{"formula": "Ba7Ta16TcO48", "sg": "Cm", "xc": "r2SCAN meta-GGA", "remark": "the magnetic order is undecided", "largest site-resolved magnetic moment [Bohr magnetons]": 3.19, "μ_0M_s [T]": 0.00}